Crystal  Symmetry  System  Functional  Result
chalcopyrite CuAlSe₂  -  -2% biaxial strain in the (100) plane  PBEsol  energy relative to the unstrained cell 4.682 meV/atom; mean in-plane stress, positive in tension -1.786 GPa
KTaAs₂  No. 122  +0.8% biaxial strain in the (001) plane  r2SCAN+SOC  energy relative to the unstrained cell 0.446 meV/atom; mean in-plane stress, positive in tension 0.266 GPa
HgMg3Te4  Amm2  +2% uniaxial strain along [001]  SevenNet-l3i5+D3(BJ) (machine-learned potential)  energy relative to the unstrained cell 0.725 meV/atom; uniaxial stress, positive in tension 0.356 GPa
orthorhombic KNbO₃  -  +1.12% shear strain between [001] and [100]  r2SCAN+D3(BJ)-ATM  energy relative to the unstrained cell 0.346 meV/atom; shear stress 0.902 GPa
BSiPN₄  No. 146  +4.5% biaxial strain in the (10-10) plane  PET-MAD-S 1.6+D3(BJ) (machine-learned potential)  energy relative to the unstrained cell 64.50 meV/atom; mean in-plane stress, positive in tension 18.65 GPa
Cs2Al2P2S  C2/m  -2% biaxial strain in the (001) plane  PBEsol+D3(BJ)  energy relative to the unstrained cell 6.092 meV/atom; mean in-plane stress, positive in tension -1.926 GPa
K2Tl3InBr6  C2  +1% biaxial strain in the (001) plane  PBEsol  energy relative to the unstrained cell 0.360 meV/atom; mean in-plane stress, positive in tension 0.164 GPa
AlB₃N₄  No. 215  -1.5% uniaxial strain along [110]  r2SCAN  energy relative to the unstrained cell 3.329 meV/atom; uniaxial stress, positive in tension -9.835 GPa
CsCo₂P₂  No. 139  +1.6% uniaxial strain along [001]  PET-OMat-S (machine-learned potential)  energy relative to the unstrained cell 0.820 meV/atom; uniaxial stress, positive in tension 0.795 GPa
Sr₂RuH₆  No. 225  +3% biaxial strain in the (001) plane, other dimensions held  r2SCAN  energy relative to the unstrained cell 8.595 meV/atom; mean in-plane stress, positive in tension 3.554 GPa
ordered Mg₀.₇₅Zn₀.₂₅O  No. 156  +1.5% biaxial strain in the (0001) plane, other dimensions held  PET-OMat-S (machine-learned potential)  energy relative to the unstrained cell 4.729 meV/atom; mean in-plane stress, positive in tension 3.986 GPa
R-Nb₂O₅  -  -1% uniaxial strain along [010]  r2SCAN  energy relative to the unstrained cell 1.063 meV/atom; uniaxial stress, positive in tension -2.358 GPa
Ag2PtF6  R-3  +2.25% shear strain between [1-100] and [0001]  WC  energy relative to the unstrained cell 0.177 meV/atom; shear stress 0.155 GPa
chalcopyrite MgSiAs₂  No. 122  +1.5% biaxial strain in the (001) plane  LDA  energy relative to the unstrained cell 1.991 meV/atom; mean in-plane stress, positive in tension 0.924 GPa
ordered Ge₀.₅Si₀.₅O₂  No. 65  +3% shear strain between [001] and [100]  LAK  energy relative to the unstrained cell 5.799 meV/atom; shear stress 7.115 GPa
BaHfV₂O₈  No. 164  +2% biaxial strain in the (10-10) plane  LDA  energy relative to the unstrained cell 4.096 meV/atom; mean in-plane stress, positive in tension 1.989 GPa
wolframite-type InTaO₄  -  -1% biaxial strain in the (001) plane  vdW-DF3-opt1  energy relative to the unstrained cell 2.507 meV/atom; mean in-plane stress, positive in tension -2.965 GPa
A15 V₃Au  -  +2.4% biaxial strain in the (001) plane  r2SCAN+SOC  energy relative to the unstrained cell 20.59 meV/atom; mean in-plane stress, positive in tension 9.265 GPa
enargite-type Cu₃PS₄  -  -1.5% biaxial strain in the (010) plane  r2SCAN  energy relative to the unstrained cell 3.800 meV/atom; mean in-plane stress, positive in tension -2.388 GPa
ordered Ga₀.₂₅Al₀.₇₅P₀.₂₅As₀.₇₅  No. 38  -3% biaxial strain in the (001) plane  r2SCAN  energy relative to the unstrained cell 16.96 meV/atom; mean in-plane stress, positive in tension -4.185 GPa
ordered Sr₀.₅Ca₀.₅S  No. 166  +3% biaxial strain in the (10-10) plane, other dimensions held  PBEsol  energy relative to the unstrained cell 17.39 meV/atom; mean in-plane stress, positive in tension 3.586 GPa
Al₃P₂Sb  No. 119  +2% biaxial strain in the (001) plane, other dimensions held  r2SCAN  energy relative to the unstrained cell 9.706 meV/atom; mean in-plane stress, positive in tension 3.220 GPa
Sn₃SeS₅  No. 146  -2.25% uniaxial strain along [11-20]  PET-OMAD-S+D3(BJ) (machine-learned potential)  energy relative to the unstrained cell 3.641 meV/atom; uniaxial stress, positive in tension -2.425 GPa
Hg3SeTe2  I-4m2  -0.75% uniaxial strain along [100]  PET-OMAD-S (machine-learned potential)  energy relative to the unstrained cell 0.199 meV/atom; uniaxial stress, positive in tension -0.273 GPa